Simulation summary

crystal & symmetry & system & method & result \\
\hline
Cd$_3$In$_2$SnO$_8$ & Cm, #8 & +0.8% (010) biaxial strain & PBEsol & E(ε) − E(0) 0.639 meV atom⁻¹; mean biaxial stress (tension positive) 1.040 GPa \\
ScAlN$_2$ & P3m1, #156 & - & PET-OMat-S (machine-learned potential) & average volume per atom 13 Å^3/atom \\
AsBrHg$_2$ & No. 156 & - & PBE & average volume per atom 29 Å^3/atom \\
TiVN2 & Pmm2 & +2% biaxial strain in the (010) plane, other dimensions held & PBEsol & mean density of states in a window of roughly ±0.2 eV centred on E$_F$ 0.827 states/eV per atom; ⟨v$_F$⟩ 2.030 10⁵ m/s; E(ε) − E(0) 16.51 meV atom⁻¹; mean biaxial stress (tension positive) 14.99 GPa \\